* H abstraction from adsorbed AlH₃(N(CH₃)₃) to give adsorbed AlH₂(N(CH₃)₃) and adsorbed H on Mo(110) with 10.7 F nm⁻² preadsorbed, in-plane cell area 1.12 nm²: r2SCAN+rVV10//rev-vdW-DF2 (remark: the same calculation in rev-vdW-DF2 missed its lab check on clean surfaces' barriers; the layer rearranges into a higher form than its reference, and a lower one may exist; an adsorbed state may be short-lived; it may split as it lands; the layer has a lower arrangement that the search missed) energy barrier for the surface reaction from the adsorbed initial state 0.07 eV
* C-type yttrium sesquioxide, point defect Sb_{Y}, Y site type: 6 × O at mean 2.28 Å, spin polarization 1 μB at q = +1 and 0 μB at q = 0: DD-r2SCAN (remark: one charge is never the lowest (negative U); such values missed their lab check) structural relaxation energy of the q = +1 state from the atomic positions of the q = 0 state 1.46 eV, SHR in charge state +1, from the geometry of charge state 0 34, effective phonon energy at charge +1, +1/0 configuration coordinate 38 meV, structural relaxation energy of the q = 0 state from the atomic positions of the q = +1 state 1.54 eV, SHR in charge state 0, from the geometry of charge state +1 40, effective phonon energy at charge 0, +1/0 configuration coordinate 35 meV
* platinum in Fm3̄m, #225, unsupported 0.68-nm-thick nanosheet with (111) faces, made, 3-atomic-layer slab, ordered Cl adsorption on the top side at a coverage of 7.5 × 10¹⁴ atoms/cm²: DFT-PBEsol vertical distance of chlorine above the slab's uppermost atom 1.93 angstrom, minimum distance between adsorbed Cl and its nearest Pt neighbor 2.39 angstrom
* α-cristobalite SiO₂(101) slab with single (Q3) silanols at a coverage of 4.9 nm⁻², Al atom (in CH3AlClO3; bonded to C and Cl, and to 2 O of the surface) of the adsorbed product of the step O-AlMeCl* + O3 → O-AlCl(CH2-OOOH)* (earlier: AlMe2Cl monomer binds at O-H and loses Me as CH4), surface coverage 0.61 nm⁻²: r2SCAN ΔSCF on r2SCAN+rVV10 geometries (remark: its lab check passed, but had no case like this; its calibration, in a metal, may not carry over; the product may have lower forms) Al 2p3/2 core-level binding energy (CLBE, from the surface's pre-adsorption vacuum level, aligned to one measured peak) 80.23 eV
* interstitial H near the HfO₂/In-terminated InP(001) interface, 1.3 Å into the InP from interface 2, the lower cation-terminated (001) face of InP against HfO2, bonded to 1 O at charge +1, bonded to 1 Hf + 1 In at charge -1: TASK (remark: one site in one model; one charge is only metastable; its depth differs with its charge; the same calculation in HSE06 missed its lab check) ε(+1/0) − E_VBM, InP 3.26 eV, ε(+1/-1) − E_VBM, InP 1.93 eV
* Cl diffusion in bulk Ir: rev-vdW-DF2 (remark: the same calculation in r2SCAN missed its lab check) diffusion barrier of the Cl_IrV_Ir pair 3.08 eV
* zirconium diffusion along the (112̄2)[11̄00] symmetric tilt grain boundary in hexagonal close-packed ruthenium: DFT-PBEsol (remark: the same calculation in r2SCAN missed its lab check) energy of substitutional Zr above the most favourable Zr configuration there 0.00 eV, ΔE(Zr_Ru–V_Ru) vs. the lowest-energy Zr configuration there 1.52 eV
* the aqueous oxidation of the Si-Si bond of SiF3-Si(SiH3)(GeH3)2 (a cluster model of SiGe) by H2O2, 3 further explicit waters, etchant at 1 mol/L, multistep oxidation: LC-ωPBE-D3(BJ)/SMD//B3LYP-D4 (remark: this method missed its lab check) reactant-complex free energy at 25 °C, referenced to the free reactants 33.0 kJ mol⁻¹, activation free energy ΔG‡ from the isolated reactants to TS1 at 25 °C (H transfer with formation of the Si-O bond) 34.9 kJ mol⁻¹, free energy of the adduct intermediate relative to the isolated reactants at 25 °C 32.7 kJ mol⁻¹, Gibbs energy of the second transition state relative to the separated reactants (2 Si-O bonds form, Si-Si breaks, O-O breaks and H transfer, 25 °C) 85.3 kJ/mol, product-complex free energy at 25 °C, referenced to the free reactants -484.7 kJ mol⁻¹
* Ga-Zn-O in the amorphous phase (Ga:Zn at. ratio 2:1), Ga atom (bonded to 4 O; to 5 O without the defect; 2.36 Å from the defect) at an O vacancy (charge +2; the missing O was bonded to 3 Ga and 1 Zn; nearest metals Ga at 2.4 Å, Ga at 2.4 Å, Ga at 2.5 Å, Zn at 2.7 Å and Zn at 3.0 Å): DFT (r2SCAN) (remark: not checked against measurements; a learned potential made the glass; includes a lasting rearrangement of the glass; without the cell's charged background, about 0.2 eV higher per unit of positive charge; with the core hole its sign may differ) initial-state chemical shift of the Ga 1s binding energy from its mean in the defect-free film 0.39 eV, initial-state Ga 1s core-level binding energy shift relative to the same atom in the defect-free structure 0.22 eV
* β-Si₃N₄ (0001) with surface densities of 6.0 nm⁻² for OH and 6.0 nm⁻² for NH, surface N atom (bonded to 2 H and 2 Si; donating an H bond to Cl, donating 2 H bonds to O; 1.3 Å below the adsorbate-free surface's top heavy atom) beside intact adsorbed TaCl5, surface coverage 0.67 nm⁻²: HSE06 ΔSCF on r2SCAN+rVV10 geometries (remark: its lab check passed, but had no case like this; the surface is metastable, as it has a lower form; a bond of the surface opens) N 1s core-level binding energy (CLBE, from the surface's pre-adsorption vacuum level, aligned to one measured peak) 405.83 eV, N 1s BE shift from the substrate signal 2.93 eV
* ZnF₂(110) surface, ligand transfer F* + SOCl2 → Cl* + SOFCl, which hands Cl to a top Zn atom (originally bonded to 5 F), surface area of 1.65 nm² per cell: HSE06-D3(BJ)//r2SCAN+rVV10 (remark: r2SCAN+rVV10 missed its lab check on barriers; a lower path may exist) intrinsic barrier from the adsorbed state 0.84 eV, energy of the TS referenced to the separated reactants -0.06 eV, reverse activation energy from the adsorbed products 0.32 eV
* model 2 of the SiO₂/Si(001) interface, Si dangling bond (backed by three Si, a centre of the Pb family) near the interface, 1.2 Å into the Si from interface 2, total charge 0, reaction: Si-H + NH3 → Si-NH2 + H2: r2SCAN + transition-state theory with a kT/h prefactor (remark: one path at one site in one model; the bonds that change differ from those named; not checked against measurements) log10 of the forward rate constant (s⁻¹) from the ZPE-corrected barrier at 125 °C -9.7, log10 of the forward rate constant (s⁻¹) from the ZPE-corrected barrier at 400 °C -0.2
* amorphous InGaZnO4 with 6.9 OH per nm², surface O atom (bonded to Ga and In, and to Al of the adsorbate; 1.2 Å below the adsorbate-free surface's top heavy atom) beside the adsorbed product of the step O-H* + O-AlEt2* → (O)2AlEt* + C2H6 (earlier: AlEt3 monomer binds at O-H and loses Et as C2H6), coverage 0.86 per nm²: HSE06 ΔSCF on r2SCAN+rVV10 geometries (remark: its lab check passed, but had no case like this; one small patch, and a learned potential made the glass; the surface is metastable, as it has a lower form; the product may have lower forms) O 1s core-level binding energy (CLBE, from the surface's pre-adsorption vacuum level, aligned to one measured peak) 535.27 eV, O 1s BE shift from the substrate signal 0.74 eV
* RhCl(CO)₂* → Rh(CO)₂* + Cl* on Rh(111): harmonic transition-state theory on optB88-vdW//rev-vdW-DF2 (remark: the same calculation in rev-vdW-DF2 missed its lab check on barriers; a ligand is bound by another atom than usual) log10 of the reverse rate constant in s⁻¹ at 300 °C, per site at unit coverages 9.7
* Pd in place of one Ni atom 1.7 Å below the ferromagnetic Ni(100) surface: rev-vdW-DF2 height of the palladium atom over the uppermost atoms of the pristine surface -1.64 angstrom, off-center displacement of Pd 0.05 angstrom, d_min(Pd–Ni) 2.50 angstrom, partial charge on Pd from Bader analysis -0.30 e, shift in the total slab moment -0.2 μ_B, maximal displacement magnitude among host atoms 0.11 angstrom
* solid C14H29BN2 (SMILES C#CB(N(C(C)C)C(C)C)N(C(C)C)C(C)C), molecular crystal of Pbca symmetry, primitive cell containing 8 formula units: rev-vdW-DF2 average B–C bond length 1.557 angstrom, average B–N bond length 1.442 angstrom, shortest intermolecular H···H distance 2.22 angstrom, closest intermolecular C···H contact 2.81 angstrom, closest intermolecular B···H contact 3.03 angstrom